DFT results

Task: estimate the HSE06 hybrid DFT result for a (100) slab of Cd2MgS3 in Cmc21 (thickness t = 12.2 Å).
Answer: calculated VBM–CBM gap 3.22 eV

Task: estimate the DFT (PBEsol) result for a (010) slab of GaNi4Ta in C2/m (thickness t = 7.8 Å).
Answer: calculated VBM–CBM gap 0.00 eV

Q: What does r2SCAN meta-GGA give for Bi2Ga in I4/mmm?
A: The calculated VBM–CBM gap is 0.00 eV.

Q: What does DFT (PBEsol) give for a (010) slab of CMnO3 in P2/c (thickness t = 14.3 Å) (remark: not the ground state)?
A: The calculated VBM–CBM gap is 1.33 eV.